First-principles data

Hg$_{3}$Pb$_{3}$S$_{2}$Se$_{4}$ (P4mm) was studied in LDA (remark: doubtful), where its density of states within about 0.4 eV of the Fermi level equals 0.214 states/eV per atom.